First-principles data

According to PBEsol+U, V2Ni2ZnO8 [Cmce] (remark: doubtful: it includes the strain energy of another functional's geometry) has an energy relative to the composition-weighted average of Zn3V2O8 and Ni3V2O8 in their Cmce forms of 1.029 meV/atom.